DFT results

Task: estimate the r²SCAN+rVV10 result for an adsorbed Nb monomer at a type-B step (triangular microfacet) on Pt(111) (remark: this method missed its lab check on metal adatoms; the adatom is metastable, as it's lower once it enters or rearranges the surface; the slab's magnetism may be an artefact).
Answer: atomic adsorption energy at the ascending step edge, relative to the free atom (negative if bound) -8.066 eV

Task: estimate the PBEsol result for an adsorbed Au monomer at a type-B step (triangular microfacet) on Al(111) (remark: the same calculation in r2SCAN+rVV10 missed its lab check on metal adatoms).
Answer: atomic adsorption energy at the ascending step edge, relative to the free atom (negative if bound) -4.568 eV